Computed values

[r²SCAN] gallium zinc oxide (amorphous, 1 Ga per 5 Zn), H atom (of a hydroxyl; nearest O at 1.012 and 1.61 Å; its O has Ga at 1.90 Å (which has 4 O), Zn at 2.08 Å (4 O), Zn at 2.26 Å (5 O)) at interstitial H (charge +1; as a hydroxyl; nearest metals Ga at 2.4 Å, Zn at 2.4 Å, Zn at 2.5 Å, Ga at 2.6 Å and Zn at 2.7 Å) (remark: such values missed their lab check, which had only other elements; a learned potential made the glass): ²H quadrupolar coupling constant (C_Q) = 0.165 MHz, EFG asymmetry parameter η = 0.07
[r²SCAN] indium gallium oxide (amorphous, 1 In per 5 Ga), H atom (neighbours Ga at 1.64 Å (which has 3 O), Ga at 1.79 Å (4 O); nearest O at 2.49 and 2.70 Å) at an O vacancy holding one H (charge +1; as H on metal; the missing O was bonded to 1 In and 2 Ga; nearest metals Ga at 1.7 Å, Ga at 1.8 Å, In at 2.6 Å, Ga at 3.3 Å and In at 3.7 Å) (remark: such values missed their lab check, which had only other elements; a learned potential made the glass): ²H quadrupolar coupling constant (C_Q) = 0.100 MHz, EFG asymmetry parameter η = 0.02
[HSE06 on r2SCAN geometries] indium gallium oxide (amorphous, 1 In per 2 Ga), H atom (neighbours Ga at 1.54 Å (which has 4 O); nearest O at 2.34 and 2.38 Å) at an O vacancy holding one H (charge -1; as H on metal; the missing O was bonded to 1 In and 2 Ga; nearest metals Ga at 1.5 Å, In at 1.6 Å, Ga at 2.3 Å, Ga at 3.3 Å and In at 3.4 Å) (remark: such values missed their lab check, which had only other elements; a learned potential made the glass; metals trap two of the electrons, and in HSE06 such forms are almost never as stable as charge +1): ²H quadrupolar coupling constant (C_Q) = 0.074 MHz, EFG asymmetry parameter η = 0.08
[r²SCAN] Ga2O3 in the amorphous state, H atom (of a hydroxyl; nearest O at 0.976 and 1.94 Å; its O has Ga at 1.88 Å (which has 4 O), Ga at 1.94 Å (5 O)) at interstitial H (charge +1; as a hydroxyl; nearest metals Ga at 2.5 Å, Ga at 2.5 Å, Ga at 2.8 Å, Ga at 2.9 Å and Ga at 3.2 Å) (remark: such values missed their lab check, which had only other elements; a learned potential made the glass; includes a lasting rearrangement of the glass): ²H quadrupolar coupling constant (C_Q) = 0.261 MHz, EFG asymmetry parameter η = 0.04
[r²SCAN] indium zinc oxide (amorphous, 1 In per 5 Zn), H atom (neighbours Zn at 1.68 Å (which has 3 O), In at 2.19 Å (4 O); nearest O at 2.73 and 2.93 Å) at an O vacancy holding two H (charge 0; as two H on metals; the missing O was bonded to 2 In and 2 Zn; nearest metals Zn at 1.9 Å, In at 2.2 Å, In at 2.5 Å, Zn at 2.7 Å and Zn at 3.6 Å) (remark: such values missed their lab check, which had only other elements; a learned potential made the glass): ²H quadrupolar coupling constant (C_Q) = 0.047 MHz, EFG asymmetry parameter η = 0.32
[HSE06 on r2SCAN geometries] gallium zinc oxide (amorphous, 5 Ga per 1 Zn), H atom (of a hydroxyl; nearest O at 0.977 and 1.92 Å; its O has Ga at 1.84 Å (which has 4 O), Ga at 1.95 Å (5 O)) at interstitial H (charge +1; as a hydroxyl; nearest metals Ga at 2.4 Å, Ga at 2.4 Å, Ga at 2.8 Å, Zn at 2.9 Å and Ga at 3.0 Å) (remark: such values missed their lab check, which had only other elements; a learned potential made the glass): ²H quadrupolar coupling constant (C_Q) = 0.260 MHz, EFG asymmetry parameter η = 0.09
[HSE06 on r2SCAN geometries] gallium zinc oxide (amorphous, 1 Ga per 2 Zn), H atom (neighbours Ga at 1.67 Å (which has 4 O), Zn at 1.97 Å (3 O); nearest O at 2.65 and 2.73 Å) at an O vacancy holding one H (charge +1; as H on metal; the missing O was bonded to 1 Ga and 3 Zn; nearest metals Ga at 1.9 Å, Zn at 2.0 Å, Zn at 2.5 Å, Zn at 2.6 Å and Zn at 3.5 Å) (remark: such values missed their lab check, which had only other elements; a learned potential made the glass): ²H quadrupolar coupling constant (C_Q) = 0.061 MHz, EFG asymmetry parameter η = 0.15
[LAK on r2SCAN geometries] indium gallium oxide (amorphous, 1 In per 1 Ga), H atom (of a hydroxyl; nearest O at 0.970 and 2.24 Å; its O has Ga at 1.94 Å (which has 5 O), In at 2.32 Å (6 O), In at 2.59 Å (5 O)) at interstitial H (charge -1; as a hydroxyl; nearest metals Ga at 2.3 Å, Ga at 2.6 Å, In at 2.6 Å, In at 2.9 Å and Ga at 3.1 Å) (remark: such values missed their lab check, which had only other elements; a learned potential made the glass; metals trap two of the electrons, and in HSE06 such forms are almost never as stable as charge +1; includes a lasting rearrangement of the glass): ²H quadrupolar coupling constant (C_Q) = 0.291 MHz, EFG asymmetry parameter η = 0.03
[r²SCAN] amorphous Ga-Zn oxide (Ga:Zn = 2:1), H atom (neighbours Ga at 1.59 Å (which has 3 O), Zn at 1.92 Å (4 O); nearest O at 2.54 and 2.72 Å) at an O vacancy holding one H (charge +1; as H on metal; the missing O was bonded to 2 Ga and 1 Zn; nearest metals Ga at 1.7 Å, Zn at 2.0 Å, Ga at 2.5 Å, Zn at 2.9 Å and Ga at 3.1 Å) (remark: such values missed their lab check, which had only other elements; a learned potential made the glass; includes a lasting rearrangement of the glass): ²H quadrupolar coupling constant (C_Q) = 0.073 MHz, EFG asymmetry parameter η = 0.26
[r²SCAN] indium zinc oxide (amorphous, 1 In per 1 Zn), H atom (of a hydroxyl; nearest O at 0.980 and 1.82 Å; its O has Zn at 1.93 Å (which has 4 O), Zn at 1.94 Å (4 O)) at interstitial H (charge -1; as a hydroxyl; nearest metals Zn at 2.5 Å, Zn at 2.6 Å, Zn at 2.7 Å, In at 2.9 Å and Zn at 3.2 Å) (remark: such values missed their lab check, which had only other elements; a learned potential made the glass; it may ionize in a larger cell; metals trap two of the electrons, and in HSE06 such forms are almost never as stable as charge +1): ²H quadrupolar coupling constant (C_Q) = 0.243 MHz, EFG asymmetry parameter η = 0.08
[r²SCAN] gallium zinc oxide (amorphous, 1 Ga per 1 Zn), H atom (of a hydroxyl; nearest O at 1.007 and 1.60 Å; its O has Zn at 1.99 Å (which has 4 O), Zn at 2.03 Å (4 O), Zn at 2.10 Å (4 O)) at interstitial H (charge -1; as a hydroxyl; nearest metals Zn at 2.4 Å, Zn at 2.4 Å, Zn at 2.5 Å, Zn at 2.6 Å and Ga at 2.7 Å) (remark: such values missed their lab check, which had only other elements; a learned potential made the glass; metals trap two of the electrons; includes a lasting rearrangement of the glass): ²H quadrupolar coupling constant (C_Q) = 0.174 MHz, EFG asymmetry parameter η = 0.00
[r²SCAN] a-InGaZnO (In:Ga:Zn = 1:1:4), H atom (neighbours Zn at 1.64 Å (which has 4 O), Zn at 1.71 Å (3 O); nearest O at 2.58 and 2.64 Å) at interstitial H (charge -1; as H on metal; nearest metals Zn at 1.6 Å, Zn at 1.7 Å, In at 2.9 Å, In at 2.9 Å and Zn at 3.0 Å) (remark: such values missed their lab check, which had only other elements; a learned potential made the glass; usually not the lowest form at this charge): ²H quadrupolar coupling constant (C_Q) = 0.061 MHz, EFG asymmetry parameter η = 0.48
[r²SCAN] amorphous In-Ga-Zn oxide (In:Ga:Zn = 4:1:1), H atom (neighbours In at 2.07 Å (which has 5 O), In at 2.12 Å (4 O), In at 2.14 Å (4 O); nearest O at 2.73 and 2.73 Å) at an O vacancy holding two H (charge +2; as one H on metal and a hydroxyl; the missing O was bonded to 3 In; nearest metals In at 2.1 Å, In at 2.1 Å, In at 2.2 Å, In at 3.0 Å and In at 3.5 Å) (remark: such values missed their lab check, which had only other elements; a learned potential made the glass; the structure isn't a minimum in HSE06): ²H quadrupolar coupling constant (C_Q) = -0.027 MHz, EFG asymmetry parameter η = 0.66
[r²SCAN] indium zinc oxide (amorphous, 2 In per 1 Zn), H atom (neighbours In at 1.87 Å (which has 3 O), In at 2.28 Å (5 O), In at 2.43 Å (5 O); nearest O at 2.59 and 2.70 Å) at an O vacancy holding two H (charge 0; as two H on metals; the missing O was bonded to 4 In; nearest metals In at 1.7 Å, In at 2.4 Å, In at 2.4 Å, In at 2.8 Å and Zn at 3.7 Å) (remark: such values missed their lab check, which had only other elements; a learned potential made the glass; includes a lasting rearrangement of the glass): ²H quadrupolar coupling constant (C_Q) = 0.039 MHz, EFG asymmetry parameter η = 0.16
[r²SCAN] a-InGaZnO (In:Ga:Zn = 1:2:1), H atom (neighbours Ga at 1.57 Å (which has 3 O); nearest O at 2.70 and 2.73 Å) at an O vacancy holding two H (charge +2; as one H on metal and a hydroxyl; the missing O was bonded to 2 Ga and 1 Zn; nearest metals Ga at 1.6 Å, Zn at 2.7 Å, Ga at 2.8 Å, Ga at 2.8 Å and Ga at 3.1 Å) (remark: such values missed their lab check, which had only other elements; a learned potential made the glass): ²H quadrupolar coupling constant (C_Q) = 0.070 MHz, EFG asymmetry parameter η = 0.07
[HSE06 on r2SCAN geometries] amorphous In-Ga-Zn oxide (In:Ga:Zn = 2:1:3), H atom (of a hydroxyl; nearest O at 1.006 and 1.62 Å; its O has Zn at 2.12 Å (which has 4 O), In at 2.24 Å (6 O), In at 2.26 Å (5 O)) at interstitial H (charge -1; as a hydroxyl; nearest metals Zn at 2.6 Å, Zn at 2.6 Å, In at 2.6 Å, In at 2.8 Å and In at 2.8 Å) (remark: such values missed their lab check, which had only other elements; a learned potential made the glass; it may ionize in a larger cell; metals trap two of the electrons, and in HSE06 such forms are almost never as stable as charge +1; includes a lasting rearrangement of the glass): ²H quadrupolar coupling constant (C_Q) = 0.180 MHz, EFG asymmetry parameter η = 0.05
[r²SCAN] InGaZnO4 in the amorphous state, H atom (neighbours Zn at 1.61 Å (which has 2 O), Zn at 1.65 Å (3 O); nearest O at 2.50 and 2.52 Å) at an O vacancy holding one H (charge -1; as H on metal; the missing O was bonded to 2 In and 2 Zn; nearest metals Zn at 1.8 Å, Zn at 2.0 Å, In at 2.1 Å, In at 2.6 Å and Zn at 3.8 Å) (remark: such values missed their lab check, which had only other elements; a learned potential made the glass; it may ionize in a larger cell; metals trap two of the electrons, and in HSE06 such forms are almost never as stable as charge +1): ²H quadrupolar coupling constant (C_Q) = 0.091 MHz, EFG asymmetry parameter η = 0.11